First-principles data

Crystal  Space group  Case  Functional  Remark  Result
SiHSi(ads) → SiH(ads) + Si(ads) on the Rh(100) surface  -  -  RPBE//rev-vdW-DF2  an adsorbate has partly split  activation barrier from the adsorbed reactant 1.06 eV
antipolar orthorhombic (Pbca) HfO2 with Y on 6.25% of the cation sites and Ta on 6.25% of the cation sites  -  clamped to the polar phase's (001) plane at 0% biaxial strain, in its own lowest orientation, one quasi-random Hf28Y2Ta2O64 cell  r2SCAN+rVV10  -  volume per cation site 32.99 Å³; mean in-plane stress (positive if tensile) -0.6 GPa
cubic trimolybdenum silicide (Mo$_3$Si)  No. 223  B$_{\mathrm{i}}$ diffusion  r2SCAN+rVV10 + harmonic transition-state theory on rescaled r2SCAN geometries and vibrations  not checked against measurements; most of the impurity would be trapped at vacancies, so a measured diffusivity would be lower  log10 of the diffusivity in m²/s (100 °C) -11.5; log10 of the diffusivity in m²/s (400 °C) -9.4; log10 of the diffusivity in m²/s (800 °C) -8.5; activation energy of diffusion (Arrhenius slope at 400 °C) 0.33 eV; log10 of the diffusion prefactor D0 in m²/s (400 °C) -6.9
H/Ge(111) at a coverage of one H on every top-layer Ge atom  -  etch step (*Ge)GeF3 + HCl(g) → *GeH + GeClF3(g) (HCl breaking the last Ge-Ge back bond; once the site has reacted with 2 HF), periodic slab with a lateral area of 1.25 nm²  r2SCAN+rVV10  this method missed its lab check on barriers; may include the relief of strain in an etched pit  reverse barrier (from the adsorbed products) 1.76 eV
shorted SrRuO$_3$(001)/PbTiO$_3$(001)/SrRuO$_3$(001) MFM stack (tetragonal P4mm ferroelectric, SrO electrode termination)  -  17 cation planes thick, ending in TiO2, cubic perovskite SrRuO3 strained to fit the film, abrupt single-domain model, with Nb in place of all the outermost cations at its top interface, polarized away from the top interface, reached by spontaneous reversal from the opposite polarity  TASK on r2SCAN+rVV10 geometries  not checked against measurements; sensitive to the k-mesh; carriers spilled into the film in r2SCAN+rVV10, so barriers and fields reflect a pinned band edge, not the interface; electrons in the film probably pin an interface's barrier; sensitive to spin in the reference capacitor; a band edge is near the Fermi level in r2SCAN+rVV10, so carriers may spill into the film in the reference capacitor  shift of the top interface's electron barrier from the stoichiometric interface's (with the stoichiometric capacitor polarized the opposite way) 0.26 eV
polar orthorhombic (Pca21) HfO2 with Ce on 12.5% of the cation sites  -  (001) film at -2% biaxial strain, one quasi-random Hf28Ce4O64 cell, uniform polarization reversal with oxygen crossing the cation planes, through Pbcm  r2SCAN  the same calculation in r2SCAN+rVV10 missed its lab check; real films switch at far lower fields  intrinsic coercive field from the path's steepest slope (forward) 18.1 MV/cm; intrinsic coercive field from the path's steepest slope (backward) 17.9 MV/cm
one additional B atom incorporated in an amorphous Ti$_{35}$Si$_{22}$N$_{43}$ matrix  -  ensemble average over cells, no zero-point contribution  r2SCAN  not checked against measurements; an unconverged hop may be higher; for H in metallic glasses such barriers are mostly above the measured ones; a learned potential made the glass  activation energy of permeation (per atom, from α-rhombohedral B) 2.05 eV
a-InGaZnO (In:Ga:Zn = 3:2:1)  -  In atom (bonded to 6 O; 3.61 Å from the defect) at an O vacancy holding one H (charge -1; as H on metal; the missing O was bonded to 1 In, 1 Ga and 1 Zn; nearest metals In at 1.9 Å, Ga at 2.0 Å, Zn at 2.4 Å, In at 2.5 Å and Ga at 3.0 Å)  LAK on r2SCAN geometries  such values missed their lab check, which had only other elements; a learned potential made the glass; it may ionize in a larger cell; metals trap two of the electrons, and in HSE06 such forms are almost never as stable as charge +1; includes a lasting rearrangement of the glass  quadrupole coupling C_Q of ¹¹⁵In 158 MHz
reaction Ni(CH2CHCH2)(Cp)* → Ni(CH2CHCH2)* + (Cp)* on Al/Ni-terminated NiAl(110) precovered with 2.1 CH3CH(CH2)CH3 per nm²  -  simulation cell of 0.94 nm² in the surface plane  optB88-vdW//rev-vdW-DF2  the same calculation in rev-vdW-DF2 missed its lab check on clean surfaces' barriers; DFT didn't follow the whole path; the clean surface's value is doubtful; it binds differently on the clean surface  energy of the transition state less that on the clean surface, both relative to the gas -0.66 eV
polar o-ZrO$_2$ co-doped with cation-site Y (3.12%) and anion-site H (1.56%)  -  0 GPa, Zr$_{31}$YO$_{63}$H quasirandom supercell, single configuration  r2SCAN+rVV10  -  volume per cation site 34.03 Å³; mean polar displacement of the anions from their fluorite sites 0.284 Å
homogeneous gas-phase protolytic reaction between TiF$_4$ and CH$_3$CH$_2$OH producing Ti(CH$_3$CH$_2$O)F$_3$ and HF  -  -  transition-state theory with Eckart tunneling on ωB97M-V//ωB97X-D3(BJ)  this method missed its lab check on rates  log10 of the reaction probability per collision (100 °C, high-pressure limit) -7.2; log10 of the reaction probability per collision (200 °C, high-pressure limit) -6.8; log10 of the reaction probability per collision (300 °C, high-pressure limit) -6.5; log10 of the reaction probability per collision (400 °C, high-pressure limit) -6.3
a 2-atom Bi cluster on monolayer WS2  -  lowest form found, unreacted with the surface  HSE06+D3(BJ)//r2SCAN+rVV10  the same calculation in r2SCAN+rVV10 missed its lab check  binding energy per atom against isolated adatoms (positive if bound) 1.06 eV; energy to detach one atom as an isolated adatom 2.13 eV; binding energy per atom against free atoms (positive if bound) 1.58 eV
clean (110) surface of molybdenum  -  band of the C-H stretch of CH3 bonded to C (the lower in wavenumber of 2 such; one mode per cell) at the reacting site before the step Et* + H* → C2H6 (earlier: C2H6 dissociates at a bond to H), lateral cell size 1.1 nm²  PBEsol  -  mean length of the stretching bonds 1.182 Å
the reaction AlI3* → AlI2* + I* on Al-terminated γ-TiAl(110) precovered with 17.5 F per nm²  -  1.37 nm² cell  harmonic transition-state theory on RPBE//rev-vdW-DF2  the layer has a lower arrangement that the search missed; the surface itself rearranges; the layer rearranges into a lower form than its reference; the search may have missed a lower arrangement of the layer; may include a further rebuilding of the surface; the path may rise further; any barrier to entering the layer is left out; only an estimate, as no saddle converged; may be too fast, as any rise to the separated fragments isn't counted  log10 of the reaction probability per collision from the gas (300 °C, if the layer doesn't block it) -8.0
non-crystalline Ga-Zn oxide of metal composition Ga:Zn = 1:1  -  O atom (bonded to 1 Ga and 2 Zn; 3.87 Å from the defect) at an O vacancy holding two H (charge +2; as one H on metal and a hydroxyl; the missing O was bonded to 1 Ga and 2 Zn; nearest metals Ga at 1.7 Å, Zn at 2.1 Å, Zn at 2.1 Å, Zn at 2.9 Å and Zn at 3.8 Å)  HSE06 on r2SCAN geometries  such values missed their lab check; a learned potential made the glass  quadrupole coupling C_Q of ¹⁷O 5.30 MHz
non-crystalline Ga-Zn oxide of metal composition Ga:Zn = 1:2  -  Zn atom (bonded to 4 O; 3.32 Å from the defect) at an O vacancy holding one H (charge -1; as H on metal; the missing O was bonded to 1 Ga and 2 Zn; nearest metals Zn at 1.4 Å, Ga at 1.6 Å, Zn at 2.3 Å, Zn at 3.2 Å and Zn at 3.3 Å)  r2SCAN  such values missed their lab check; a learned potential made the glass; metals trap two of the electrons, and in HSE06 such forms are almost never as stable as charge +1; the sign means little, as η is near 1  quadrupole coupling C_Q of ⁶⁷Zn -18.2 MHz; field-gradient asymmetry η 0.91
monoclinic zirconia  No. 14  (Cl$_{\mathrm{O}}$–Sr$_{\mathrm{Zr}}$) defect complex, charge -2, spin 1/2, on the O site with 3 Zr at a mean 2.09 Å, about C1 symmetry, nucleus: Zr with 7 O at 2.05 to 2.27 Å, 5.57 Å from the atom with the most spin  PBEsol on HSE06 geometries  hardly checked against measurements for such a metal; the orbital term is left out, and may be large; the isotropic part lacks core polarization  axial ⁹¹Zr hyperfine coupling b (A∥ = a + 2b) 0.44 MHz
C on Si's site with added F near the interface of nitrided SiO2 on the polar faces of 4H-SiC  -  0.7 Å into the 4H-SiC from interface 1, the Si face, (0001), of 4H-SiC against nitrided SiO2  HSE06  one site in one model; this method missed its lab check  isotropic C-13 hyperfine coupling of the atom with the most spin (charge state 0) 88.5 MHz
pristine β-Si$_3$N$_4$(10$\bar{1}$0)  -  surface Si atom (bonded to 3 N, and to Cl of the adsorbate; 0.1 Å above the adsorbate-free surface's top heavy atom) beside intact adsorbed HCl, surface coverage 0.76 nm⁻²  PBEsol ΔSCF on r2SCAN+rVV10 geometries  its lab check passed, but had no case like this; at best metastable, as a reacted form is lower  core-level Si 2p3/2 binding energy (from the vacuum level of the adsorbate-free surface, calibrated to one measured line) 108.21 eV; core-level Si 2p3/2 binding-energy shift (relative to the substrate's own line) 0.94 eV
clean, distorted cubic TaN(100) surface  -  O atom (bonded to C and Si, and to Ta of the surface) of intact adsorbed SiMe3(OMe), surface coverage 0.65 nm⁻²  RPBE ΔSCF on r2SCAN+rVV10 geometries  not checked against measurements; the thin slab distorts; the surface is metastable, as it has a lower form; the slab is probably too thin, so it may be 0.4 eV off; at best metastable, as a reacted form is lower; the hole is probably overscreened in this small cell  core-level O 1s binding-energy shift (relative to O bonded to C and Si in gaseous SiMe3(OMe), after adding the adsorbate-free surface's work function) -0.30 eV
the reaction SiH2OCH(CH3)2* → CH3CH(CH3)O* + SiH2* on Si/Ti-terminated C54-TiSi2(131) (axes a < b < c)  -  -  optB88-vdW//rev-vdW-DF2  not checked against measurements  reaction energy (each species adsorbed separately) -0.35 eV
cleavage of the Ge–Ge bond in the Ge cluster model GeH(GeH$_3$)(OH)-GeH$_3$ by aqueous NH$_2$O⁻  -  microsolvated by 3 extra waters, 1 mol/L etchant, associative route  ωB97M-V/SMD//B3LYP-D4  this method missed its lab check; ωB97M-V's barriers for Ge and SiGe are far above those from measured etch rates  gas-phase electronic part of the Gibbs energy barrier at 25 °C -32.9 kJ/mol; continuum solvation part of the Gibbs energy barrier at 25 °C 66.7 kJ/mol; zero-point part of the Gibbs energy barrier at 25 °C -9.2 kJ/mol; thermal enthalpy part of the Gibbs energy barrier at 25 °C 3.0 kJ/mol; entropic (-TΔS) part of the Gibbs energy barrier at 25 °C 45.3 kJ/mol
additional molybdenum atom in the amorphous Zr$_2$Al$_2$O$_7$ matrix  -  averaged over cells with only the lowest-energy site of each counted  r2SCAN+rVV10 on r2SCAN geometries  not checked against measurements; a learned potential made the glass  transition level above valence band (+5/+4) 1.28 eV
regular Si atom (as a self-trapping site) near the interface of HfO2/SiO2 on Si(001)  -  bottom Si(001)/a-SiO$_2$ interface #4, 2.5 Å into the a-SiO$_2$, site bonded to 4 O  r2SCAN  one site in one model; shallow levels aren't counted  stable charge across the gap of Si 0.00 e
gaseous SnCl3(OPh)  -  name: trichloro(phenoxo)tin  G0W0@ωB97X-D3(BJ)//ωB97X-D3(BJ)  not checked against measurements  binding energy of occupied level 14 (counted from the highest, with levels of like energy grouped) 17.1 eV; binding energy of occupied level 15 (counted from the highest, with levels of like energy grouped) 18.0 eV; binding energy of occupied level 16 (counted from the highest, with levels of like energy grouped) 19.9 eV; binding energy of occupied level 17 (counted from the highest, with levels of like energy grouped) 23.6 eV; binding energy of occupied level 18 (counted from the highest, with levels of like energy grouped) 25.3 eV; binding energy of occupied level 19 (counted from the highest, with levels of like energy grouped) 26.0 eV
clean (001) face of HfO$_2$ in the monoclinic phase  -  F atom (bonded to Hf of the surface) of reacted F2 (split into 2 × F (on Hf)), surface coverage 0.95 nm⁻²  r2SCAN+rVV10  the surface is metastable, as it has a lower form; other products may be lower  bond length F-Hf (to the surface) 1.94 Å; height above the adsorbate-free surface's top heavy atom 0.2 Å
gas-phase oxidative-addition pathway from CoCl$_2$ + CH$_3$CH$_2$I to Co(C$_2$H$_5$)Cl$_2$I  -  -  PBE0-D3(BJ)//ωB97X-D3(BJ)  the same calculation in ωB97M-V missed its lab check on activation energies; the saddle lies below the product; backside and radical paths weren't searched  activation enthalpy at 298 K (from separated reactants, quartet path) 57.9 kJ/mol
adsorbed AlH(CH$_3$)$_2$ on RhAl(110) (mixed Al/Rh termination, PF$_3$ precoverage 3.0 nm⁻²)  -  simulation cell of 1.01 nm² in the surface plane  optB88-vdW//rev-vdW-DF2  the same calculation in rev-vdW-DF2 missed its lab check on clean surfaces  adsorption energy (negative if bound) -2.17 eV
2H-tungsten diselenide  -  point defect P$_{\mathrm{Se}}$, spin-polarized, total moment 1 μB at charge state 0 and 0 μB at charge state -1  DD-r2SCAN  depends on the cell's size  transition level above valence band (0/-1) 0.19 eV; transition level below conduction band (0/-1) 1.26 eV
clean (0001) surface of cobalt  -  surface Co atom (bonded to 9 Co, and to 2 C of the adsorbate; 0.1 Å above the adsorbate-free surface's top heavy atom) beside intact adsorbed C2H4, surface coverage 1.19 nm⁻²  RPBE ΔSCF on r2SCAN+rVV10 geometries  about the mean of a spin-split line  core-level Co 2p3/2 binding-energy shift (relative to the substrate's own line) 0.03 eV
initially bare Si(111), with adatoms and rest atoms (2×2), after adsorbing 7.8 HBr per nm²  -  removal of one surface atom as SiBr2(g), 1.53 nm² cell  RPBE//r2SCAN+rVV10  not checked against measurements; a rebuilt layer, which a real surface needn't reach; an upper bound  removal energy (at the easiest site found, with any ligands taken from the surface) -0.03 eV
freestanding (210)-oriented brookite (Pbca) TiO$_2$ film 4 cation layers thick  -  hkl in the 9.2 × 5.4 × 5.1 Å cell setting, 4 H$_2$O/73 Å² adsorbed on each face  r2SCAN+rVV10  not checked against measurements; sensitive to the arrangement of H  effective coordination number in cation layer 1 (counted from the face with the higher vacuum level) 5.5; effective coordination number in cation layer 2 (counted from the face with the higher vacuum level) 5.8; effective coordination number in cation layer 3 (counted from the face with the higher vacuum level) 5.8; effective coordination number in cation layer 4 (counted from the face with the higher vacuum level) 5.5